Calculated properties

Pd5Ag2Si3 [Pmc21] | DFT-r2SCAN | heat of formation: -0.46 eV atom⁻¹
Zr₉C [R3m] | DFT-r2SCAN | heat of formation: -0.20 eV atom⁻¹
iron trifluoride [P4₂/mnm] | r2SCAN+U | heat of formation: -2.60 eV atom⁻¹ [measured: FeF3 (D0_12, R-3c): formation enthalpy = -1041.8 kJ/mol (298 K)]
V₃₃Cr₃B₁₆As₆ [C2] | DFT-r2SCAN | heat of formation: -0.74 eV atom⁻¹
Sc₇Zr₂S₁₁ [P1̄] | r2SCAN+rVV10 | heat of formation: -2.14 eV atom⁻¹
ZrWTe₄ [C2/m] | r2SCAN+rVV10 | heat of formation: -0.48 eV atom⁻¹
Sc₂SnO₅ [Cc] | r2SCAN+rVV10 | heat of formation: -3.12 eV atom⁻¹
Cu₂Ta₂Se₅ [P2₁/m] | r2SCAN+rVV10 | heat of formation: -0.67 eV atom⁻¹
Sr₃SnOSe₄ [I4cm], ISPIN = 1 | DFT-r2SCAN | heat of formation: -1.91 eV atom⁻¹
CuPd₂F₆ [Pbca] | DFT-r2SCAN | heat of formation: -1.54 eV atom⁻¹
MnTiGeO₆ [Pmn2₁] | r2SCAN+U | heat of formation: -2.35 eV atom⁻¹
BiGeRuO₇ [C222₁] | r2SCAN+rVV10 | heat of formation: -1.25 eV atom⁻¹
Si₂O₃NH [I2₁2₁2₁] | r2SCAN+rVV10 | heat of formation: -2.22 eV atom⁻¹
LaNb₃Ga₂B₄ [P2/c] | DFT-r2SCAN | heat of formation: -0.78 eV atom⁻¹
Cu₃In₂Sb₄ [P3] | r2SCAN+rVV10 | heat of formation: -0.03 eV atom⁻¹
MnInAl₂ [P4/nmm] | DFT-r2SCAN | heat of formation: -0.17 eV atom⁻¹